DFT results

[r²SCAN] Na2MgH4 [I4/mmm] (remark: doubtful): conduction-band effective mass = 0.59 mₑ
[GGA-PBEsol] Sm2Ir3PdSi4 [P-4m2]: formation energy per atom = -1.0 eV/atom
[HSE06] Co2Pt2Cu3 [C2/m], -0.75% biaxial strain in the (001) plane: magnetic moment per atom = 0.7 μ_B/atom
[PET-OMAD-S (machine-learned potential)] BaCaMg4As4 [Cmmm]: minimum optical phonon frequency ω_min at the Γ point (imaginary modes negative) = 40.30 cm-1
[rVV10] NbRe2Se2Te4 [P3m1]: magnetic moment per atom = 0.1 μ_B/atom
[MACE-MPA-0 (machine-learned potential)] Sr3Y4O9 [R3]: G_Hill = 47.13 GPa, Hill Young's modulus EH = 123.3 GPa, elastic constant C11 = 186.4 GPa, elastic constant C12 = 88.99 GPa, elastic constant C13 = 51.41 GPa, elastic constant C33 = 207.5 GPa
[r²SCAN] Y4PdAu2Zn [R-3m], -1% uniaxial strain along [11-20]: lattice constant c = 24.72 Å, D_calc = 8.510 g/cc, mean nearest-neighbour (NN) spacing = 3.031 Å, shortest Pd nearest-neighbour distance = 3.022 Å, largest Pd–ligand distance in the first coordination shell = 3.082 Å, average lateral strain = 0.345 %
[HSE06] CsScS2 [P63/mmc]: conduction-band effective mass = 0.52 mₑ
[r²SCAN] LiAuCl2 [R-3m]: conduction-band effective mass = 0.59 mₑ
[GGA-PBEsol] ScNiO3 [Pnma], spins alternating (010) planes: magnetic moment per atom = 0.0 μ_B/atom
[HSE06] monoclinic aluminium niobate, +3% shear strain between [100] and [010] (remark: doubtful): hole conductivity effective mass (directional harmonic mean) = 2.822 mₑ
[HSE06@PBE] CsSrH3 [Pm-3m], +2% uniaxial strain along [001]: calculated direct gap Eg,dir = 3.793 eV